Calculated properties

## BeFeF$_5$ (beryllium iron fluoride) in #15
r2SCAN+U results
largest atomic magnetic moment: 4.11 μ_B
net magnetization: 0.00 T
ferromagnetic stabilization energy relative to the lowest competing magnetic order: -44 meV per magnetic atom